When H in an interstitial position in monoclinic zirconium oxide (No. 14) (charge 0, spin 1/2, about C1 symmetry) is calculated with PBEsol on HSE06 geometries (remark: this charge is never the stable one), the net spin on all the H atoms is 0.01 electrons, the net spin on all the O atoms is 0.31 electrons and the net spin on all the Zr atoms is 0.68 electrons.
We ran DD-PBE0 on HSE06 geometries on the O–H complex (O_i–H_i) in hafnium dioxide (No. 29) (charge 0, spin 1/2, about C1 symmetry) (remark: this charge is never the stable one; the electron may be partly the host's own) and found that its net spin on all the H atoms is 0.00 electrons, its net spin on all the Hf atoms is -0.02 electrons and its net spin on all the O atoms is 1.02 electrons.
We ran HSE on the H–O complex (H_i–O_N) in sinoite (disilicon dinitride oxide) (charge -1, spin 1/2, about C1 symmetry) (remark: this charge is never the stable one) and found that its net spin on all the H atoms is 0.08 electrons, its net spin on all the N atoms is 0.18 electrons, its net spin on all the O atoms is 0.22 electrons and its net spin on all the Si atoms is 0.51 electrons.
When the H–N complex (H_i–N_O) in hafnium orthosilicate (No. 141) (charge -1, spin 1/2, about C1 symmetry) is calculated with PBEsol on HSE06 geometries (remark: this charge is never the stable one; not a gapped ground state in this method), the net spin on all the H atoms is 0.01 electrons, the net spin on all the Hf atoms is 0.70 electrons, the net spin on all the N atoms is 0.00 electrons, the net spin on all the O atoms is 0.24 electrons and the net spin on all the Si atoms is 0.04 electrons.
We ran DD-PBE0 on HSE06 geometries on P on Si's site next to interstitial H in β-Si3N4 (P63/m) (charge -1, spin 1/2, about C1 symmetry) (remark: this charge is never the stable one) and found that its net spin on all the H atoms is 0.00 electrons, its net spin on all the N atoms is 0.31 electrons, its net spin on all the P atoms is 0.60 electrons and its net spin on all the Si atoms is 0.09 electrons.
When Hf on Si's site next to interstitial H in α-quartz SiO2 (P3221) (charge 0, spin 1/2, about C1 symmetry) is calculated with r2SCAN on HSE06 geometries (remark: this charge is never the stable one), the net spin on all the H atoms is 0.79 electrons, the net spin on all the Hf atoms is 0.01 electrons, the net spin on all the O atoms is 0.19 electrons and the net spin on all the Si atoms is 0.00 electrons.